crystal	symmetry	case	theory	remark	E_form [eV]
Al2GaInO6	Cm	neutral In antisite on the Al site (site 2 of 2), 30-atom cell, from the pure elements	LDA	-	4.33
L12 Ga3Lu	-	neutral Ga antisite on the Lu site, 32-atom cell, Lu-rich	PBEsol	-	3.68
SSeSn	I41md	neutral interstitial H, 24-atom cell, from the pure elements	PET-OMat-S (machine-learned potential)	-	0.26
AlAsBSb	P1	neutral Al vacancy (site 3 of 4), 48-atom cell, from the pure elements	PET-OMAD-S (machine-learned potential)	-	1.76
Al4As2PSb	Pmm2	neutral P antisite on the Sb site, 32-atom cell, from the pure elements	r2SCAN	doubtful: it includes the strain energy of another functional's geometry	-1.01
Al2InN3	P3m1	neutral N vacancy (site 3 of 6), 48-atom cell, from the pure elements	WC	doubtful: it includes the strain energy of another functional's geometry	1.38
ordered Ge0.25Si0.75O2	C2/m	neutral O vacancy (site 3 of 3), 36-atom cell, from the pure elements	PBE	doubtful: it includes the strain energy of another functional's geometry	4.65
zinc-blende GaAs	F-43m	neutral As interstitial, 32-atom cell, As-rich	PW91	doubtful: it includes the strain energy of another functional's geometry	3.70
ordered Mg0.75Cd0.25O	Pm-3m	neutral Mg vacancy, 32-atom cell, from the pure elements	PBE+D3(BJ)	doubtful: it includes the strain energy of another functional's geometry	6.27
ordered WS1.5Se0.5	P3m1	neutral W vacancy (site 2 of 4), 36-atom cell, from the pure elements	PBE+D3(BJ)	-	5.34
Ge2SiN4	Cc	neutral N vacancy (site 2 of 4), 28-atom cell, from the pure elements	r2SCAN+D3(BJ)	doubtful: it includes the strain energy of another functional's geometry	3.71
SnGeO4	Pnc2	neutral O vacancy (next to 1 Ge and 2 Sn), 24-atom cell, from the pure elements	LDA	-	4.17
BiGeTe2	R-3m	neutral Te antisite on the Ge site, 28-atom cell, from the pure elements	PBE	doubtful: it includes the strain energy of another functional's geometry	0.55
HfO4Sn	Cmmm	neutral Hf antisite on the Sn site, 24-atom cell, from the pure elements	MACE-MPA-0+D3(BJ) (machine-learned potential)	-	-5.40
3C-AlN	-	neutral N vacancy, 54-atom cell, Al-rich	PBEsol	-	2.81
Hf2O8TiZr	Pm	neutral Hf vacancy (site 1 of 2), 24-atom cell, from the pure elements	PBEsol	-	16.44
ordered Cd0.5Hg0.5Se	P-4m2	neutral interstitial F, 32-atom cell, from the pure elements	vdW-DF-C09	doubtful: it includes the strain energy of another functional's geometry	-1.98
Ge3Si3N8	R3	neutral N vacancy (next to 3 Ge), 28-atom cell, from the pure elements	PBE	doubtful: it includes the strain energy of another functional's geometry	2.02
Sc2GaAlO6	R3	neutral Ga-on-Sc antisite (site 1 of 2), 40-atom cell, from the pure elements	PBE	doubtful: it includes the strain energy of another functional's geometry	3.97
ordered Si0.5Ge0.5	P3m1	neutral Si vacancy (site 1 of 4), 32-atom cell, Si-rich	PBEsol	doubtful: it includes the strain energy of another functional's geometry	2.50
MoS3TeW	P3m1	neutral Mo antisite on the W site, 24-atom cell, from the pure elements	optB88-vdW	-	-0.16
N2SiZn	P3m1	neutral Zn antisite on the Si site, 36-atom cell, from the pure elements	PET-OMat-S (machine-learned potential)	-	1.87
sudovikovite (PtSe2)	-	neutral interstitial Li, under +2.4% of biaxial strain in the (0001) plane, 27-atom cell, Se-rich	rev-vdW-DF2	-	-0.98
SrTiSi2	Pmc21	neutral Si vacancy (4-fold site), 32-atom cell, from the pure elements	PBEsol	-	1.25
ordered VS1.5Te0.5	P3m1	neutral S antisite on the Te site, 24-atom cell, from the pure elements	PBE+D3(BJ)	-	-1.31
ordered GaSb0.5As0.5	Pmm2	neutral Ga interstitial, 24-atom cell, from the pure elements	PET-OMat-S (machine-learned potential)	-	1.51
cubic AlAs	-	neutral Al vacancy, 54-atom cell, As-rich	PBEsol	doubtful: it includes the strain energy of another functional's geometry	3.10
ordered Ge0.9Sn0.1	R3m	neutral Ge vacancy (site 6 of 9), 30-atom cell, Sn-rich	PW91	doubtful: it includes the strain energy of another functional's geometry	1.97
AlIn2O4Sc	P-3m1	neutral Al antisite on the Sc site, 32-atom cell, from the pure elements	PW91	doubtful: it includes the strain energy of another functional's geometry	1.21
In2Ga2PAs3	R3m	neutral Ga-on-In antisite (next to 3 As and 1 P), 32-atom cell, from the pure elements	PBE+D3	doubtful: it includes the strain energy of another functional's geometry	-0.30
ordered Hf0.5Zr0.5S2	P2/m	neutral Zr antisite on the Hf site, 24-atom cell, from the pure elements	optB88-vdW	doubtful: it includes the strain energy of another functional's geometry	0.20
CHfN2Zr2	P3m1	neutral Hf vacancy, 24-atom cell, from the pure elements	SevenNet-l3i5 (machine-learned potential)	-	5.32